compound, symmetry, system, functional, result
intermetallic ScZr3Cu4, P4/mmm, -, PBEsol, bulk elastic modulus 120 GPa
cadmium mercury telluride CdHg2Te3, P3m1, "Au incorporated on the Hg sublattice (Au_Hg) (site 3 of 4), substitution level 1/12", HSE06, substitutional energy 0.94 eV